Relaxed structures from a DFT study of the reaction Ru(CH2CHCHCH2)(PhEt)* → Ru(CH2CHCCH2)(PhEt)* + H* on Ru(10-15) precovered with 5.9 O per nm²

They can include metastable forms and reference structures, such as a clean host or a free molecule. Learned potentials proposed many of the starting structures, and made any amorphous part.

A slab (O10Ru100), relaxed in rev-vdW-DF2 with the first 50 atoms held:
110
Lattice="14.2115 0 0 -6.4626 11.9131 0 0 0 25" pbc="T T F"
Ru 7.378 0.919 6
Ru 6.086 3.301 6
Ru 4.793 5.684 6
Ru 3.501 8.067 6
Ru 2.208 10.449 6
Ru 0.273 0.148 6.134
Ru -1.02 2.53 6.134
Ru -2.312 4.913 6.134
Ru -3.605 7.296 6.134
Ru -4.897 9.678 6.134
Ru 4.793 1.058 6.803
Ru 3.501 3.441 6.803
Ru 2.208 5.824 6.803
Ru 0.916 8.206 6.803
Ru -0.377 10.589 6.803
Ru 11.899 0.287 6.937
Ru 10.607 2.67 6.937
Ru 9.314 5.053 6.937
Ru 8.022 7.435 6.937
Ru 6.729 9.818 6.937
Ru 2.208 1.198 7.607
Ru 0.916 3.581 7.607
Ru -0.377 5.963 7.607
Ru -1.669 8.346 7.607
Ru -2.962 10.729 7.607
Ru 9.314 0.427 7.741
Ru 8.022 2.81 7.741
Ru 6.729 5.192 7.741
Ru 5.437 7.575 7.741
Ru 4.144 9.957 7.741
Ru -0.377 1.338 8.411
Ru -1.669 3.72 8.411
Ru -2.962 6.103 8.411
Ru -4.254 8.485 8.411
Ru -5.547 10.868 8.411
Ru 6.729 0.567 8.544
Ru 5.437 2.949 8.544
Ru 4.144 5.332 8.544
Ru 2.852 7.714 8.544
Ru 1.559 10.097 8.544
Ru 11.25 1.477 9.214
Ru 9.957 3.86 9.214
Ru 8.665 6.242 9.214
Ru 7.372 8.625 9.214
Ru 6.08 11.008 9.214
Ru 4.144 0.706 9.348
Ru 2.852 3.089 9.348
Ru 1.559 5.471 9.348
Ru 0.267 7.854 9.348
Ru -1.026 10.237 9.348
Ru 8.685 1.619 9.999
Ru 7.374 4 9.997
Ru 6.102 6.406 10.018
Ru 4.79 8.768 9.97
Ru 3.523 11.151 10.007
Ru 1.548 0.828 10.12
Ru 0.246 3.229 10.121
Ru -1.049 5.599 10.124
Ru -2.327 7.978 10.106
Ru -3.619 10.39 10.157
Ru 6.057 1.761 10.806
Ru 4.77 4.107 10.811
Ru 3.462 6.521 10.831
Ru 2.197 8.896 10.815
Ru 0.887 11.276 10.81
Ru 13.169 0.965 10.927
Ru 11.881 3.359 10.919
Ru 10.598 5.754 10.919
Ru 9.284 8.129 10.914
Ru 8.023 10.514 10.913
Ru 2.227 4.287 11.641
Ru -1.7 11.434 11.594
Ru 10.563 1.093 11.749
Ru 3.549 1.901 11.683
Ru 9.277 3.489 11.737
Ru 7.984 5.874 11.736
Ru 0.94 6.673 11.66
Ru -0.37 9.086 11.662
Ru 6.768 8.247 11.751
Ru 5.42 10.687 11.753
Ru 8.041 1.313 12.432
Ru 0.832 2 12.431
Ru 5.475 5.976 12.441
Ru -3.033 9.18 12.371
Ru 6.72 3.654 12.473
Ru -0.499 4.358 12.468
Ru -1.788 6.759 12.473
Ru 2.783 10.885 12.515
Ru -4.247 11.482 12.474
Ru 4.157 8.379 12.586
Ru 12.508 2.124 13.079
Ru 11.183 4.533 13.075
Ru 9.9 6.943 13.073
Ru 8.755 9.256 13.147
O 5.831 9.313 13.179
Ru 7.333 11.797 13.157
O 2.534 1.337 13.322
Ru 5.541 1.495 13.314
O 1.197 3.74 13.293
Ru 4.312 3.805 13.318
O -0.116 6.117 13.323
Ru 2.941 6.32 13.342
O -1.438 8.557 13.328
Ru 0.404 10.937 13.33
Ru 1.784 8.689 13.376
O -5.381 10.977 14.142
O 3.33 7.952 14.422
O 2.031 10.425 14.38
O 5.942 0.208 14.567
O 3.543 4.93 14.568
